Simulation summary

| crystal | system | functional | remark | C_Q(¹⁷O) [MHz] | quadrupolar asymmetry |
|---|---|---|---|---|---|
| amorphous InGaZnO$_{4}$ quenched at 3 K/ps | O atom (bonded to 2 In and 2 Zn; 2.97 Å from the defect) at an O vacancy holding one H (charge +1; as H on metal; the missing O was bonded to 3 In and 1 Zn; nearest metals Zn at 2.0 Å, In at 2.0 Å, In at 2.7 Å, In at 3.1 Å and Ga at 3.3 Å) | r²SCAN | such values missed their lab check; a learned potential made the glass; the sign means little, as η is near 1 | 2.28 | 0.95 |